Q: What does LDA give for a parallel bilayer of MgCl2 on H-MoTe2 in AbA BcA stacking (atomic planes listed from the bottom, A/B/C for anions, layers strained to share one in-plane unit cell) (remark: not checked against measurements)?
A: The distance from the top atomic plane of the lower layer to the bottom atomic plane of the upper layer is 3.303 Å, the potential step (top vacuum minus bottom vacuum) is 182.4 mV, the ω$_{shear}$ (rigid layers) is 17.7 1/cm and the rigid-layer compressional mode frequency is 33.9 1/cm.

Task: estimate the ωB97M-V//r²SCAN+rVV10 result for HF adsorbed on amorphous HfO2 with 6.7 F per nm² (coverage 0.84 per nm², intact) (remark: not checked against measurements; one small patch, and a learned potential made the glass; the surface is metastable, as it has a lower form; at best metastable, as a reacted form is lower in r2SCAN+rVV10; a bond of the surface opens).
Answer: adsorption energy, defined as E(adsorbate/surface) − E(surface) − E(free adsorbate) -1.03 eV

Q: What does PBEsol give for vanadium (V, which isn't a vacancy) on Ti's site in rock-salt TiN (space group Fm-3m) (remark: not checked against measurements)?
A: The principal value of the isotropic elastic dipole tensor, P (positive = expansive) is -3.2 eV.

Task: estimate the ωB97M-V//r²SCAN+rVV10 result for the reaction O-H* + SiMe2(nOct)(NMe2) → O-SiMe2(nOct)* + HNMe2 (SiMe2(nOct)(NMe2) = (dimethylamino)dimethyl(octyl)silane) on amorphous SiO$_{2}$ film surface with an areal OH density of 4.1/nm² (simulation cell cross-section 2.90 nm²) (remark: not checked against measurements; one patch of a glass that a learned potential made; the gaseous product is hardly bound there; the slab has a lower form).
Answer: reaction energy before product desorption, relative to the separated reactants -0.77 eV

Task: estimate the r²SCAN+rVV10 result for a loss peak (mostly the Si-H stretch of SiH bonded to Ge and two Si) in the infrared difference spectrum (after less before, reacting groups only, field normal to the surface, 20 cm-1 line width) of the step H* + H* → H2(g) (at two bonded surface atoms (Ge-H and Ge-H)) on H-covered Si(110) surface (supercell cross-section 1.3 nm²) (remark: the product may have lower forms).
Answer: harmonic frequency ω 2152 1/cm

Task: estimate the PBEsol on rescaled r²SCAN geometries result for neutral V$_{\mathrm{C}}$ in TaC (space group Fm$\bar{3}$m) (μ_C taken from the elemental phase) (remark: not checked against measurements).
Answer: formation enthalpy 0.4 eV

Task: estimate the r²SCAN-D4//ωB97X-D3(BJ) result for gaseous Nb(NH2)2⁺ (triplet, cation of: diamidoniobium) (remark: the singlet is spin-contaminated, so the true gap is probably about twice this).
Answer: S–T gap E$_{singlet}$ − E$_{triplet}$ (without ZPVE) 0.30 eV

Q: What does ωB97M-V//ωB97X-D3(BJ) give for the gas-phase ion-pair formation e⁻ + MoO2(NEtMe) → MoO2⁻ + NEtMe⁺ (rearranged) + e⁻ (remark: not checked against measurements)?
A: The thermochemical threshold at 0 K is 6.93 eV.

Task: estimate the r2SCAN result for HfIrSn (space group P$\bar{6}$2m) (after r2SCAN structural relaxation).
Answer: ρλ along the a axis at constant λ 304 ×10⁻¹⁶ Ω m², ρλ along the c axis at constant λ 13.4 ×10⁻¹⁶ Ω m² and resistivity scaling figure of merit ρλ (constant-λ approximation, from orientation-averaged σ) 36.9 ×10⁻¹⁶ Ω m²

Task: estimate the r²SCAN+rVV10 result for Y substituting for Hf at the 180° domain wall on (100) in ferroelectric orthorhombic (Pca2_1) HfO$_{2}$ (with the tetragonal pattern reversed and the polar layers in register, charge -1, defect at (0, 0, 0) of the non-polar parent's cell, one defect per 51 Å² of wall).
Answer: distance from Y to its nearest bonded neighbour at the lowest-energy domain-wall site 2.15 Å, Bader atomic charge of Y in the minimum-energy configuration at the domain wall 2.24 e, shortest yttrium bond in the energetically preferred domain 2.15 Å and Bader charge of Y in its preferred domain 2.24 e

Task: estimate the RPBE//r²SCAN+rVV10 result for the reaction NH3(g) + C2H5* → NH2* + C2H6(g) (exchange with a surface group; the molecule's H atom bonds to the surface group's C atom, and the rest of the molecule stays on the surface) at a surface Ga atom on otherwise clean GaN(11-20) (a neighbouring N bears H, 1.14 nm² cell) (remark: not checked against measurements).
Answer: adsorption energy before reaction, E(adsorbed) − E(separated) -0.82 eV, overall reaction energy, from separated reactants to separated products -0.60 eV, E(adsorbed products) − E(separated reactants), before desorption -0.36 eV and desorption energy of the gaseous product -0.23 eV

Task: estimate the r²SCAN ΔSCF result for non-crystalline In–Ga–Zn oxide with [In]:[Ga]:[Zn] = 1:1:4 (defect-free quenched configuration #4) (remark: such values missed their lab check; a learned potential made the glass).
Answer: change in the mean O 1s − In 3d binding energy difference relative to crystalline In$_{2}$O$_{3}$ 0.05 eV, change in mean [BE(O 1s) − BE(Ga 2p)] vs. crystalline β-Ga$_{2}$O$_{3}$ -0.29 eV and change in the mean O 1s − Zn 2p binding energy difference relative to crystalline ZnO -0.37 eV

Task: estimate the PBE0-D3(BJ)//ωB97X-D3(BJ) result for the gas-phase dissociative ionization e⁻ + Mo(EtCp)(NO) → Mo(EtCp)⁺ (rearranged) + NO + 2 e⁻ (remark: not checked against measurements; a ground state's spin is unsure).
Answer: thermochemical threshold at 0 K 9.15 eV

Task: estimate the rev-vdW-DF2//r²SCAN+rVV10 result for NO adsorbate on a bare β-Ga$_{2}$O$_{3}$(010) slab (adsorbed as the whole molecule, 0.73 per square nanometre) (remark: not checked against measurements; the surface is metastable, as it has a lower form; a bond of the surface opens).
Answer: adsorption energy, defined as E(adsorbate/surface) − E(surface) − E(free adsorbate) -0.78 eV

Task: estimate the PBE0-D3(BJ)//ωB97X-D3(BJ) result for the reaction La(SH)$_{2}$(g) + e⁻ → La(SH)⁻(g) + SH(g) (remark: not checked against measurements).
Answer: thermochemical threshold at 0 K 2.94 eV

Q: What does ωB97M-V/SMD//B3LYP-D4 with no outer waters give for [Zn(H$_{2}$O)$_{6}$]²⁺ + CH$_{5}$N ⇌ [Zn(CH$_{5}$N)(H$_{2}$O)$_{5}$]²⁺ + H$_{2}$O in water (ligand, in any protonation state: methylamine) (remark: this method missed its lab check; the method's mean absolute error on like measurements is 8.1 log units)?
A: The binding constant expressed as log10 K at 25 °C is 3.5 and the Δ$_{r}$G⦵(25 °C) is -19.8 kJ/mol.